Computed values

When a neutral Pt vacancy defect (VPt) (next to 3 Ge, 1 Si and 4 Ti) in ordered TiPtGe0.5Si0.5 in R3m (24-atom cell, μ_i = μ_i(pure element)) is calculated with GGA-PBE (remark: doubtful: it includes the strain energy of another functional's geometry), the defect formation enthalpy ΔH_f is 2.68 eV.
We ran GGA-PBEsol on a neutral In vacancy in ScInCS in P3m1 (36-atom cell, from the pure elements) and found that its defect formation enthalpy ΔH_f is 3.97 eV.
When neutral Si on the Ni site (SiNi) in cobalt nickel silicide CoNiSi4 in R-3m (24-atom cell, μ_i = μ_i(pure element)) is calculated with WC (remark: doubtful: it includes the strain energy of another functional's geometry), the defect formation enthalpy ΔH_f is 3.21 eV.
We ran GGA-PBE on a neutral Al vacancy defect (VAl) in galaxite (MnAl2O4) (56-atom cell, μ_i = μ_i(pure element)) and found that its defect formation enthalpy ΔH_f is 6.38 eV.
We ran MACE-MPA-0 (machine-learned potential) on a neutral Mo vacancy defect (VMo) in ordered W0.5Mo0.5Si2 in Pmmn (24-atom cell, μ_i = μ_i(pure element)) and found that its defect formation enthalpy ΔH_f is 3.36 eV.
We ran DFT-LDA on a neutral Ga self-interstitial (Ga_i) in ordered Ga0.5Al0.5N in P3m1 (36-atom cell, μ_i = μ_i(pure element)) (remark: doubtful: it includes the strain energy of another functional's geometry) and found that its defect formation enthalpy ΔH_f is 7.99 eV.
We ran GGA-PBEsol on a neutral Nb vacancy defect (VNb) in Ti-Nb-Co compound TiNbCo4 in F-43m (24-atom cell, μ_i = μ_i(pure element)) and found that its defect formation enthalpy ΔH_f is 2.80 eV.
We ran DFT-LDA on a neutral Ta vacancy in TaNb2N3 in P-6m2 (24-atom cell, from the pure elements) and found that its defect formation enthalpy ΔH_f is 4.22 eV.
When a neutral Cu interstitial (Cu_i) in wurtzite BP in P63mc (36-atom supercell, P-rich conditions) is calculated with GGA-PBE, the defect formation enthalpy ΔH_f is 4.84 eV.
When a neutral H interstitial (H_i) in hcp Os (in-plane strain: +1.5% biaxial, plane: (0001), cell size: 36 atoms, μ_i = μ_i(pure element)) is calculated with GGA-PBEsol, the defect formation enthalpy ΔH_f is 0.54 eV.
We ran MS2 on a neutral Ir vacancy in IrO2 in P42/mnm (24-atom cell, Ir-rich) (remark: doubtful: it includes the strain energy of another functional's geometry) and found that its defect formation enthalpy ΔH_f is 3.13 eV.
When a neutral Se vacancy (next to 2 Bi and 4 Sb) in a sheet of BiSb3Se3Te3 (20-atom cell, from the pure elements) is calculated with MACE-MPA-0 (machine-learned potential), the defect formation enthalpy ΔH_f is 1.50 eV.
When a neutral Pt vacancy defect (VPt) in Pt-Ni-Cu-Al compound PtNiCuAl3 in P4mm (24-atom cell, μ_i = μ_i(pure element)) is calculated with MACE-MPA-0 (machine-learned potential), the defect formation enthalpy ΔH_f is 1.64 eV.
When a neutral Mn-on-Ni antisite in MnNiP in P-62m (27-atom cell, from the pure elements) is calculated with r2SCAN meta-GGA (remark: doubtful: it includes the strain energy of another functional's geometry), the defect formation enthalpy ΔH_f is 0.08 eV.
When a neutral La-on-Y antisite in LaYAl2O6 in R32 (40-atom cell, from the pure elements) is calculated with GGA-PBEsol, the defect formation enthalpy ΔH_f is -0.03 eV.
We ran SevenNet-l3i5 (machine-learned potential) on a neutral Ru vacancy defect (VRu) in ruthenium palladium silicide RuPdSi4 in R-3m (24-atom cell, μ_i = μ_i(pure element)) and found that its defect formation enthalpy ΔH_f is 1.79 eV.
We ran PET-OMat-S (machine-learned potential) on a neutral H interstitial in B2 ZrRu in Pm-3m (32-atom cell, Zr-rich) and found that its defect formation enthalpy ΔH_f is 0.03 eV.
When a neutral Nb vacancy (next to 2 As and 4 P) in Nb2AsP in Imm2 (under -0.75% of biaxial strain in the (001) plane ({001} on the underlying tetragonal axes), 36-atom cell, from the pure elements) is calculated with GGA-PBEsol, the defect formation enthalpy ΔH_f is 4.36 eV.
We ran revTPSS on a neutral Ga vacancy defect (VGa) in ordered Ga0.5Al1.5O3 in R3 (40-atom cell, μ_i = μ_i(pure element)) (remark: doubtful: it includes the strain energy of another functional's geometry) and found that its defect formation enthalpy ΔH_f is 8.90 eV.
When a neutral B vacancy defect (VB) (site 1 of 3) in molybdenum boride MoB2 in P63/mmc (48-atom supercell, Mo-rich conditions) is calculated with PET-MAD-S 1.6 (machine-learned potential), the defect formation enthalpy ΔH_f is 1.84 eV.
When a neutral B interstitial (B_i) in barium nitride Ba3N in P-31m (24-atom supercell, Ba-rich conditions) is calculated with GGA-PBE (remark: doubtful: it includes the strain energy of another functional's geometry), the defect formation enthalpy ΔH_f is 0.42 eV.
We ran r2SCAN meta-GGA on a neutral Pd vacancy defect (VPd) (next to 3 Au, 2 In, 3 Pd and 3 Sn) in Pd-Au-In-Sn compound Pd3AuInSn in P3m1 (36-atom cell, μ_i = μ_i(pure element)) (remark: doubtful: it includes the strain energy of another functional's geometry) and found that its defect formation enthalpy ΔH_f is 0.82 eV.
When a neutral Se vacancy defect (VSe) (site 5 of 5) in ordered MoSe1.25S0.75 in Cm (24-atom cell, μ_i = μ_i(pure element)) is calculated with revPBE (remark: doubtful: it includes the strain energy of another functional's geometry), the defect formation enthalpy ΔH_f is 2.39 eV.
When a neutral S vacancy defect (VS) (next to 1 Hg and 3 Mg) in ordered Mg0.5Hg0.5S in R3m (28-atom cell, μ_i = μ_i(pure element)) is calculated with MACE-MPA-0+D3(BJ) (machine-learned potential), the defect formation enthalpy ΔH_f is 2.69 eV.
When a neutral Ni vacancy in CoNi2Si6 in P-3m1 (36-atom cell, from the pure elements) is calculated with PET-OMat-S (machine-learned potential), the defect formation enthalpy ΔH_f is 2.50 eV.
We ran GGA-PBEsol on neutral Al on the Ga site (AlGa) (site 1 of 3) in ordered In0.25Ga0.375Al0.375N in Pm (32-atom cell, μ_i = μ_i(pure element)) and found that its defect formation enthalpy ΔH_f is -1.68 eV.
When a neutral Pt vacancy defect (VPt) in half-Heusler LaPtBi (24-atom cell, μ_i = μ_i(pure element)) is calculated with MACE-MPA-0 (machine-learned potential), the defect formation enthalpy ΔH_f is 1.22 eV.
When neutral Si on the Ta site (SiTa) in TaSiC2 in P63mc (32-atom cell, μ_i = μ_i(pure element)) is calculated with PET-MAD-S 1.6 (machine-learned potential), the defect formation enthalpy ΔH_f is -0.10 eV.
When a neutral Cu interstitial (Cu_i) in magnesium cadmium zinc oxide MgCdZn4O6 in R3 (24-atom cell, μ_i = μ_i(pure element)) is calculated with r2SCAN meta-GGA (remark: doubtful: it includes the strain energy of another functional's geometry), the defect formation enthalpy ΔH_f is 4.15 eV.
We ran GGA-PBEsol on a neutral Al vacancy defect (VAl) in ordered AlAs0.5Sb0.5 in P-4m2 (32-atom cell, μ_i = μ_i(pure element)) and found that its defect formation enthalpy ΔH_f is 2.75 eV.
We ran SevenNet-0+D3(BJ) (machine-learned potential) on a neutral Li vacancy defect (VLi) in LiNO3 in R-3c (40-atom cell, μ_i = μ_i(pure element)) and found that its defect formation enthalpy ΔH_f is 4.34 eV.
We ran GGA-PBE on a neutral Zr vacancy in Zr3O in R-3c (32-atom cell, O-rich) and found that its defect formation enthalpy ΔH_f is 0.93 eV.